DFT results

an additional N atom in a-Ta₃₆Si₁₄N₅₀ (in one cell, at the highest saddle of the easiest endless path, with nearby atoms Si 2.03, Ta 2.09, Ta 2.09, Si 2.19, Si 2.20, Ta 2.51 Å away, without zero-point energy) was studied in r2SCAN (remark: not checked against measurements; exchange with the host's own atoms wasn't searched, and may be easier; for H in metallic glasses such barriers are mostly above the measured ones; a learned potential made the glass), where its energy barrier to permeation per permeating atom measured from gas-phase N₂ equals 1.12 eV and its activation barrier for diffusion equals 2.87 eV.
In experiments on TiN (Fm-3m), the work function is 3.74 eV (approximate value). The (375) surface of TiN (space group Fm-3m) (unreconstructed, vicinal to N-ended (111), second lowest-energy edge termination in PBEsol at midway chemical potentials, whose least coordinated atom is N with 2 neighbours, stoichiometric) was studied in r²SCAN+rVV10 on rescaled PBEsol geometries (remark: not checked against measurements), where its E_vac − EF equals 6.44 eV.
Within binary-encounter-Bethe (BEB) theory on Hartree-Fock orbitals with an ωB97M-V threshold, gaseous ZnEt(nPr) (name: ethyl(propyl)zinc) (remark: not checked against measurements) is found to have a Maxwellian electron-impact ionization rate coefficient at Te = 2 eV of 4.5e-16 m³/s, a Maxwellian electron-impact ionization rate coefficient at Te = 3 eV of 3.4e-15 m³/s, a Maxwellian electron-impact ionization rate coefficient at Te = 5 eV of 2.2e-14 m³/s and a Maxwellian electron-impact ionization rate coefficient at Te = 10 eV of 1.1e-13 m³/s.
The reaction Co(Me2amd)* + Cl* + H(Me2amd)(g) → Co(Me2amd)2* + HCl(g) (Me2amd = N,N'-dimethylacetamidinate) at the added Co atom (originally bonded to 4 Cl) on CoCl₂(101̄4) with a single extra CoCl₂ formula unit (simulation cell with a 1.49 nm² cross-section parallel to the surface) was studied in r²SCAN+rVV10 (remark: not checked against measurements; another spin state is close in energy), where its ΔE_uptake of the ligand equals -0.13 eV.
the gas-phase dissociative electron attachment e⁻ + MoCpMe(CO) → MoCpMe⁻ + CO was studied in ωB97M-V//ωB97X-D3(BJ) (remark: not checked against measurements; a ground state's spin is unsure), where its minimum energy thermochemically required for the reaction at 0 K equals 0.96 eV.
Strontium on the hafnium site (Sr_Hf) in monoclinic HfO₂ (net magnetization 0 μB (q = 0), 1 μB (q = -1), metastable geometry for q = -1) was studied in HSE06 (remark: one charge is never the lowest (negative U); the carrier changes its orbital on the way; one vibration describes it poorly; the host also self-traps holes; from an extrapolated curve; such barriers missed their lab check, and real ones can be far lower), where its classical barrier to hole trapping by the defect in charge state -1, from configuration-coordinate curves equals 0.66 eV and its Eb (Marcus), hole capture, q = -1 equals 0.21 eV.
the reaction of Rh(CH₂CHCH₂)₃(g) with Al(CH₃)₃(g) to give RhAl(s), 2 CH₃CHCH₂(g) and 3 C₂H₄(g) was studied in ωB97M(2) with measured sublimation enthalpies and rev-vdW-DF2's formation energy of the solid (remark: the same calculation in ωB97M-V missed its lab check), where its ΔrH(298 K) equals -1.68 eV.
Calcium on the aluminum site (Ca_Al) in sapphire (Al₂O₃) (charge -1, atom: Al with 6 O at 1.90 to 1.93 Å, 2.9 Å from the defect) was studied in r2SCAN, where its QTAIM atomic charge of Al in the ground state equals 2.51 e and its change in Al Bader charge relative to the perfect crystal equals 0.00 e.